Calculated properties

[binary-encounter-Bethe (BEB) theory on G0W0 levels//ωB97X-D3(BJ)] gaseous AlCl2(NEtMe), name: dichloro(ethylmethylamido)aluminium (remark: this method missed its lab check): maximum total electron-impact ionization cross section = 20.5 Å²
[HSE06] C-type Y2O3, germanium substitutional on yttrium, on the Y site with 6 O neighbours at a mean 2.28 Å, net spin 1 μB at charge 0 and 0 μB at charge -1 (remark: one charge is never the lowest (negative U)): ΔQ (0/-1) = 5.40 amu^½ Å, maximum ionic displacement between the 0 and -1 charge states = 0.64 angstrom
[rev-vdW-DF2] clean Ni(111), ordered monolayer of the carboxylic acid C13H26O2 (R-COOH → RCOO* + ½ H2, R = dodecyl), 5.5 molecules per nm², 2 per cell (remark: this kind of calculation missed its lab check): z_max(molecules) − z_max(uncoated surface), excluding H atoms = 16.9 angstrom
[rev-vdW-DF2] (001)-oriented silicon (2×1 surface, bare apart from the active site), band of the Si-Cl stretch of Cl bonded to Si (one mode per cell) at the reacting site before the step Cl* + H* → HCl(g) (at the two atoms of one dimer (Si-Cl and Si-H)), 2.4 nm² cell (remark: not checked against measurements): per-cell infrared absorption intensity for light polarized normal to the surface = 21 km/mol
[rev-vdW-DF2] clean Ge(001)-2×1, band of the scissor of SiH2 bonded to C and Ge (one mode per cell) at the reacting site after the step SiH3CH3(g) → SiH2CH3* + H* (at the two atoms of one dimer (bare Ge and bare Ge)), 2.6 nm² cell (remark: the product may have lower forms): ω_harm = 901 1/cm
[r2SCAN] amorphous Ga2O3, O atom (bonded to 3 Ga; to 2 Ga without the defect; 3.78 Å from the defect) at an O vacancy (charge +2; the missing O was bonded to 3 Ga; nearest metals Ga at 2.3 Å, Ga at 2.3 Å, Ga at 2.5 Å, Ga at 3.1 Å and Ga at 3.1 Å) (remark: such values missed their lab check; a learned potential made the glass): ¹⁷O QCC (C_Q) = 5.12 MHz, η_Q = 0.86
[HSE06] α-Al2O3, hafnium-vacancy pair (Hf_Al–V_Al), charge 0, spin 1, about C1 symmetry, nucleus: O with 3 Al at 1.88 to 1.95 Å, with the most spin: isotropic part of the ¹⁷O hyperfine tensor = -25.0 MHz, ¹⁷O dipolar hyperfine coupling T (A∥ = a_iso + 2T) = -61.6 MHz, C_Q(¹⁷O) = -13.2 MHz, quadrupolar asymmetry parameter η_Q = 0.23, atomic spin population (Voronoi partitioning) = 0.794 electrons, integrated s spin density inside the atomic PAW sphere = 0.012 electrons
[r2SCAN] SiC [P63mc, No. 186], He interstitial at the Si-core 30° basal Shockley partial dislocation, 4H polytype, Burgers vector 1/3⟨1-100⟩, line along ⟨11-20⟩, glide plane (0001), core structure: glide set, with its core atoms paired along the line, one defect per 12.3 Å of line: d_NN(He), bulk, q = 0 = 2.01 angstrom, q_Löwdin(He), bulk, defect charge 0 = 0.11 e, relaxation volume Ω_rel in the bulk for charge state 0 = 3.5 Å³
[TASK on r2SCAN geometries] Bi-doped Si3Ge (P-4m2, 1.04% of Si sites substituted, 3.8×10²⁰ cm⁻³), ordered alloy, periodic array of neutral dopants, site beside 2 Si and 2 Ge, at the undoped r2SCAN lattice, site symmetry mm2, no spin-orbit coupling (remark: not checked against measurements; another form is close in energy, and other methods may prefer it): electron Fermi energy (E_F − E_c) from the unperturbed host band structure at the same carrier concentration = 0.347 eV, DOS at the Fermi level in the rigid-band approximation (undoped host, same electron density) = 2.8e+21 per eV per cm³
[HSE06 on r2SCAN geometries] amorphous In-Ga-Zn-O (In:Ga:Zn = 3:2:1), In atom (bonded to 6 O; 3.70 Å from the defect) at an O vacancy holding two H (charge 0; as two H on metals; the missing O was bonded to 1 In, 1 Ga and 1 Zn; nearest metals Ga at 1.8 Å, Zn at 1.9 Å, In at 2.2 Å, Ga at 3.2 Å and Ga at 3.5 Å) (remark: such values missed their lab check, which had only other elements; a learned potential made the glass; the sign means little, as η is near 1): C_Q (e²qQ/h) of ¹¹⁵In = 245 MHz
[r2SCAN] amorphous indium-gallium oxide (2:1 In:Ga), In atom (bonded to 6 O; 2.82 Å from the defect) at interstitial H (charge -1; as a hydroxyl; nearest metals In at 2.8 Å, In at 2.8 Å, In at 3.0 Å, In at 3.0 Å and In at 3.2 Å) (remark: not checked against measurements; a learned potential made the glass; metals trap two of the electrons, and in HSE06 such forms are almost never as stable as charge +1; includes a lasting rearrangement of the glass; without the cell's charged background, about 0.2 eV higher per unit of positive charge; with the core hole its sign may differ): initial-state contribution to the In 1s binding energy shift from the average over In atoms in the defect-free film = -0.07 eV, In 1s binding energy shift without final-state effects, relative to the same atom in the absence of the defect = -0.27 eV
[ωB97M-V/C-PCM//B3LYP-D4] the aqueous cleavage of the Si-O bond of Si((CH2)3NH2)(OH)2-OSiH3 (a cluster model of a low-k film or a silane's monolayer) by acid hydrolysis with H3O⁺, 3 further explicit waters, etchant at 1 mol/L, associative path (remark: this method missed its lab check): Gibbs free energy barrier at 25 °C (largest rise from the reactants or any preceding minimum) = 101.8 kJ/mol, common logarithm of the transition-state theory (TST) rate per bond per second in 1 molar etchant at 25 °C = -5.0